Computed values

| formula | case | method | remark | result |
|---|---|---|---|---|
| clean Ru(0001) | reaction MeSO3H → O3SMe* + H* (by O-H scission; MeSO3H = methanesulfonic acid), 1.01 nm² slab cell, gas phase at 10 Pa | transition-state theory on rev-vdW-DF2//r2SCAN+rVV10 | this method missed its lab check on sticking probabilities; a lower, reacted state exists | log10 of the forward rate constant from the adsorbed state (s⁻¹) at 250 °C 13.0; decadic logarithm of the reverse reaction rate constant, k in s⁻¹, at 250 °C -1.1; log10 of the reaction probability at 250 °C 0.0 |
| clean TiN(100) | reaction Ru(cymene)(chd) → Ru(chd)* + cymene* (Ru(cymene)(chd) = (1,3-cyclohexadiene)(p-cymene)ruthenium) at a full inhibitor layer of butanethiol (bound by BuSH → C4H9S* + ½ H2; 5.6 per nm²), less one molecule per cell,, 1.78 nm² slab cell, gas phase at 10 Pa | transition-state theory on rev-vdW-DF2//r2SCAN+rVV10 | not checked against measurements; a surface atom is drawn up, over an unknown barrier; from a constrained structure, not a true saddle; its electronic state is in doubt; the reference layer relaxed to a lower form; with estimated vibrations | log10 of the forward rate constant from the adsorbed state (s⁻¹) at 250 °C -55.5 |
| amorphous SiO₂ with 4.1 OH per nm², functionalized through O-H* + Ru(cymene)(chd) → O-Ru(cymene)(chd·H)*, chd = cyclohexadiene | reaction Ru(cymene)(chd·H)* + H2 → RuH(cymene)* + chd·H2, 1.45 nm² slab cell, gas phase at 10 Pa | transition-state theory on HSE06-D3(BJ)//r2SCAN+rVV10 | not checked against measurements; a higher saddle may lie on the way; a lower path may exist; a structure isn't fully relaxed; one patch of a glass that a learned potential made; the precursor's own reaction is doubtful; the slab has a lower form; with estimated vibrations | log10 of the forward rate constant from the adsorbed state (s⁻¹) at 250 °C -2.5 |
| clean W(110) | reaction HfCp(NMe2)3 → C11H22HfN3* + H* (by C-H scission; HfCp(NMe2)3 = (cyclopentadienyl)tris(dimethylamido)hafnium) at a full inhibitor layer of butyltrihydroxysilane (bound by Si(nBu)(OH)3 → SiC4H11O3* + ½ H2; 5.4 per nm²), 1.48 nm² slab cell, gas phase at 10 Pa | transition-state theory on rev-vdW-DF2//r2SCAN+rVV10 | not checked against measurements; a surface atom is drawn up, over an unknown barrier; from a constrained structure, not a true saddle; its electronic state is in doubt; with estimated vibrations | log10 of the forward rate constant from the adsorbed state (s⁻¹) at 250 °C -86.9 |
| amorphous Si3N4 with 4.3 NH2 and 4.3 NH per nm², carrying the product of RuCpEt(CO)2 → RuC9H10O2* (with new covalent bonds) | reaction Ru(C5H5)Et(CO)2* + H2 → RuH(C5H5)(CO)2* + C2H6, 1.16 nm² slab cell, gas phase at 10 Pa | transition-state theory on ωB97M-V//r2SCAN+rVV10 | not checked against measurements; a higher saddle may lie on the way; an approximate top, which may be no true saddle; its edge-sharing tetrahedra may be unusually reactive; one patch of a glass that a learned potential made; the adsorbed and transition states count from slightly different forms of the surface; the reference surface relaxed to a lower form; the slab has a lower form; with estimated vibrations | log10 of the forward rate constant from the adsorbed state (s⁻¹) at 250 °C -9.1 |
| uncovered t-W₂N(001), β-Mo₂N prototype | reaction MoO2Cl2 → MoO2Cl* + Cl* at a full inhibitor layer of (dimethylamino)trimethylsilane (bound by SiMe3(NMe2) → SiC5H14N* + ½ H2; 2.0 per nm²), less one molecule per cell,, 1.46 nm² slab cell, gas phase at 10 Pa | transition-state theory on optB88-vdW//r2SCAN+rVV10 | not checked against measurements; its electronic state is in doubt; the slab has a lower form; with estimated vibrations | log10 of the forward rate constant from the adsorbed state (s⁻¹) at 400 °C 7.3 |
| amorphous MoO3 with 4.1 OH per nm² (a model of molybdenum's native oxide) | reaction Ru(EtCp)(NC4H4) → C11H12NRu* + H* (by C-H scission; Ru(EtCp)(NC4H4) = (ethylcyclopentadienyl)(pyrrolyl)ruthenium), 1.46 nm² cell, gas at 10 Pa | transition-state theory on rev-vdW-DF2//r2SCAN+rVV10 | this method missed its lab check on sticking probabilities; an upper limit; from a constrained structure, not a true saddle; its electronic state is in doubt; one patch of a glass that a learned potential made; with estimated vibrations | log10 of the forward rate constant from the adsorbed state (s⁻¹) at 250 °C -13.9 |
| amorphous Al2O3 with 7.2 OH per nm² | reaction O-H* + MoCl5 → O-MoCl4* + HCl at a full inhibitor layer of pinacolborane (bound by HBpin + H* → BC6H12O2* + H2; 2.7 per nm²), less one molecule per cell,, 1.11 nm² cell, gas at 10 Pa | transition-state theory on optB88-vdW//r2SCAN+rVV10 | not checked against measurements; one patch of a glass that a learned potential made; the slab has a lower form; with estimated vibrations | log10 of the forward rate constant from the adsorbed state (s⁻¹) at 400 °C 4.7 |
| hydroxylated wurtzite ZnO(0001) (5.6 bridging OH/nm²) | reaction MoCl5 → MoCl4* + Cl* at a full inhibitor layer of aniline (bound by aniline + OH* → C6H6N* + H2O; 4.9 per nm²), 1.44 nm² slab cell, gas phase at 10 Pa | transition-state theory on optB88-vdW//r2SCAN+rVV10 | not checked against measurements; a structure isn't fully relaxed; from a constrained structure, not a true saddle; the adsorbed precursor is ionized, so this holds only at about one per cell; the polar slab has an unscreened field; with estimated vibrations | log10 of the forward rate constant from the adsorbed state (s⁻¹) at 400 °C -41.4 |
| H-passivated Si(100)-2×1 with each dimer atom bonded to one H | reaction Si-H* + Mo(NtBu)2(NMe2)2 → Si-NMe2* + MoH(NtBu)2(NMe2) (Mo(NtBu)2(NMe2)2 = bis(tert-butylimido)bis(dimethylamido)molybdenum), 2.36 nm² slab cell, gas phase at 10 Pa | transition-state theory on HSE06-D3(BJ)//r2SCAN+rVV10 | r2SCAN+rVV10 missed its lab check on sticking probabilities; a lower path may exist; with estimated vibrations | log10 of the forward rate constant from the adsorbed state (s⁻¹) at 250 °C 4.7 |
| amorphous HfO2 with 6.7 OH per nm² | reaction O-H* + Hf(NEtMe)4 → O-Hf(NEtMe)3* + HNEtMe (Hf(NEtMe)4 = tetrakis(ethylmethylamido)hafnium) at a full inhibitor layer of ethanol (bound by EtOH + OH* → C2H5O* + H2O; 5.9 per nm²), less one molecule per cell,, 1.19 nm² cell, gas at 10 Pa | transition-state theory on ωB97M-V//r2SCAN+rVV10 | not checked against measurements; crowded by its periodic images; one patch of a glass that a learned potential made; with estimated vibrations | log10 of the forward rate constant from the adsorbed state (s⁻¹) at 250 °C -11.4 |
| hydroxylated monoclinic ZrO2(-111), with 4.5 bridging OH per nm², carrying the product of Ru(dmbd)(CO)3 → Ru(dmbd)(CO)2* + CO | reaction Ru(dmbd)(CO)2* + H2 → RuH(CO)2(dmbd·H)*, 1.33 nm² slab cell, gas phase at 10 Pa | transition-state theory on optB88-vdW//r2SCAN+rVV10 | not checked against measurements; an unconfirmed saddle; with estimated vibrations | log10 of the forward rate constant from the adsorbed state (s⁻¹) at 250 °C -0.4 |
| clean Pt(111) | reaction MoO2Cl2 → MoO2Cl* + Cl* at a full inhibitor layer of butanethiol (bound by BuSH → C4H9S* + ½ H2; 5.4 per nm²), 1.67 nm² slab cell, gas phase at 10 Pa | transition-state theory on optB88-vdW//r2SCAN+rVV10 | not checked against measurements; from a constrained structure, not a true saddle; the top may be a constrained point on the way into the layer; the top of the way in, as none of the reaction's own was located; with estimated vibrations | log10 of the forward rate constant from the adsorbed state (s⁻¹) at 400 °C -0.4 |
| clean Co(0001) | reaction Hf(NMe2)4 → Hf(NMe2)3* + NMe2* (Hf(NMe2)4 = tetrakis(dimethylamido)hafnium) at a full inhibitor layer of butanal (bound by butanal → C4H7O* + ½ H2; 6.1 per nm²), 1.47 nm² slab cell, gas phase at 10 Pa | transition-state theory on optB88-vdW//r2SCAN+rVV10 | not checked against measurements; a structure isn't fully relaxed; from a constrained structure, not a true saddle; with estimated vibrations | log10 of the forward rate constant from the adsorbed state (s⁻¹) at 250 °C -48.3 |
| OH-covered wurtzite CoO(0001) (5.7 bridging OH/nm²) as a model for the native oxide on Co | reaction MoO2Cl2 → MoO2Cl2* (between the inhibitors) at a full inhibitor layer of 3-hexyne (bound by hexyne + H* → C6H11*; 2.8 per nm²), less one molecule per cell,, 1.40 nm² slab cell, gas phase at 10 Pa | transition-state theory on rev-vdW-DF2//r2SCAN+rVV10 | not checked against measurements; a lower path may exist; a surface atom is drawn up, over an unknown barrier; from a constrained structure, not a true saddle; the reference layer relaxed to a lower form; the top may be a constrained point on the way into the layer; this method nearly closes the oxide's gap; with estimated vibrations | log10 of the forward rate constant from the adsorbed state (s⁻¹) at 400 °C -0.6 |
| H-passivated Ge(100)-2×1 with each dimer atom bonded to one H | reaction Ge-H* + SiHCl3 → Ge-SiHCl2* + HCl, 1.28 nm² slab cell, gas phase at 10 Pa | transition-state theory on optB88-vdW//r2SCAN+rVV10 | r2SCAN+rVV10 missed its lab check on sticking probabilities; with estimated vibrations | log10 of the forward rate constant from the adsorbed state (s⁻¹) at 250 °C -2.0 |
| (0001)-oriented hexagonal La₂O₃ with a hydroxyl-terminated surface carrying 10.0 OH sites per nm² | reaction O-H* + MoCl5 → O-MoCl4* + HCl at a full inhibitor layer of butanethiol (bound by BuSH + OH* → C4H9S* + H2O; 5.8 per nm²), 1.20 nm² slab cell, gas phase at 10 Pa | transition-state theory on optB88-vdW//r2SCAN+rVV10 | not checked against measurements; from a constrained structure, not a true saddle; the slab has a lower form; the surface has many forms, and lower ones may exist; with estimated vibrations | log10 of the forward rate constant from the adsorbed state (s⁻¹) at 400 °C -25.0 |
| clean Cu(100) | reaction Hf(NEtMe)4 → C12H31HfN4* + H* (by C-H scission; Hf(NEtMe)4 = tetrakis(ethylmethylamido)hafnium), 1.01 nm² slab cell, gas phase at 10 Pa | transition-state theory on optB88-vdW//r2SCAN+rVV10 | r2SCAN+rVV10 missed its lab check on sticking probabilities; crowded by its periodic images | log10 of the forward rate constant from the adsorbed state (s⁻¹) at 250 °C 4.7; decadic logarithm of the reverse reaction rate constant, k in s⁻¹, at 250 °C 6.8; log10 of the reaction probability at 250 °C -1.1 |
| clean Mo(110) | reaction [C4H9S]* + Al(iBu)3 → iBu* + [C4H9S]Al(iBu)2 (Al(iBu)3 = triisobutylaluminium) at a full inhibitor layer of butanethiol (bound by BuSH → C4H9S* + ½ H2; 5.9 per nm²), less one molecule per cell,, 1.54 nm² slab cell, gas phase at 10 Pa | transition-state theory on optB88-vdW//r2SCAN+rVV10 | not checked against measurements; a structure isn't fully relaxed; from a constrained structure, not a true saddle; with estimated vibrations | log10 of the forward rate constant from the adsorbed state (s⁻¹) at 250 °C -30.1 |
| bare cubic TaN(100), distorted | reaction Ta(NMe2)5 → Ta(NMe2)4* + NMe2* (Ta(NMe2)5 = pentakis(dimethylamido)tantalum) at a full inhibitor layer of acetic acid (bound by AcOH → C2H3O2* + ½ H2; 5.2 per nm²), 1.54 nm² slab cell, gas phase at 10 Pa | transition-state theory on rev-vdW-DF2//r2SCAN+rVV10 | not checked against measurements; from a constrained structure, not a true saddle; its electronic state is in doubt; the ideal slab's distortion is peculiar to this cell; with estimated vibrations | log10 of the forward rate constant from the adsorbed state (s⁻¹) at 250 °C -32.3 |
| W native oxide, modeled as a-WO₃ with 4.1 OH/nm² | reaction Mo(cht)(CO)3 → C10H7MoO3* + H* (by C-H scission; Mo(cht)(CO)3 = tricarbonyl(cycloheptatriene)molybdenum), 1.46 nm² slab cell, gas phase at 10 Pa | transition-state theory on rev-vdW-DF2//r2SCAN+rVV10 | this method missed its lab check on sticking probabilities; a higher saddle may lie on the way; an unconfirmed saddle; an upper limit; one patch of a glass that a learned potential made; with estimated vibrations | log10 of the forward rate constant from the adsorbed state (s⁻¹) at 250 °C -6.6 |